[r2SCAN+rVV10] m-Hf0.5Zr0.5O2 (110) slab in vacuum (P21/c, 6 cation layers), Hf and Zr alternating from plane to plane, clean and uncapped (remark: not checked against measurements): effective coordination number in cation layer 1 (counted from the surface, mean of both faces) = 5.3, effective coordination number in cation layer 2 (counted from the surface, mean of both faces) = 6.5, effective coordination number in cation layer 3 (counted from the surface, mean of both faces) = 6.7
[r2SCAN+rVV10] t-ZrO2 (100) slab in vacuum (P42/nmc, 5 cation layers), Miller indices referred to a 3.6 × 3.6 × 5.2 Å cell, clean surface (remark: not checked against measurements): effective coordination number in cation layer 1 (counted from the surface, mean of both faces) = 5.7, effective coordination number in cation layer 2 (counted from the surface, mean of both faces) = 7.0, effective coordination number in cation layer 3 (counted from the surface, mean of both faces) = 6.0
[r2SCAN+rVV10] free-standing (010) slab of polar orthorhombic (Pca21) HfO2 with 6 cation layers, polar c axis, -3% in-plane biaxial strain, unpassivated (remark: not checked against measurements): effective coordination number in cation layer 1 (counted from the surface, mean of both faces) = 5.0, effective coordination number in cation layer 2 (counted from the surface, mean of both faces) = 6.0, effective coordination number in cation layer 3 (counted from the surface, mean of both faces) = 6.9